DFT results

With HSE06 on r2SCAN geometries (VASP), we obtain for Sn_Si at the (4,1) SF on (0001) in hexagonal SiC [P63mc, no. 186] (4H polytype, Zhdanov numbers counted towards the Si face, charge 0) (remark: not checked against measurements) a ΔE_seg = E(site nearest fault plane) − E(bulk hexagonal site) of 0.043 eV and a segregation energy at the most stable site near the fault (relative to the bulk hexagonal site, negative if bound) of 0.000 eV. With r2SCAN (VASP), we obtain for substitutional Be on the Ru site at the (111) intrinsic stacking fault in cubic Ru [Fm-3m, no. 225] (remark: not checked against measurements) a ΔE_seg (site adjacent to the fault plane, nearest position, negative = segregation favored) of 0.114 eV and a segregation energy at the lowest-energy site near the fault (negative = bound) of -0.065 eV.